Calculated properties

Pt6CrNb (P4/mmm, tetragonal)
functional: PBEsol
mean density of states in a window of roughly ±0.4 eV centred on EF: 0.792 states/eV per atom
spin polarisation in the vicinity of the Fermi level: 55.06 %
highest spin moment of any atom: 3.210 Bohr magnetons

Nb5Si3 (Fmmm, orthorhombic), Co-on-Si substitution (site 1 of 3), 1/12 substitution
functional: PBEsol
mean density of states in a window of roughly ±0.4 eV centred on EF: 0.500 states/eV per atom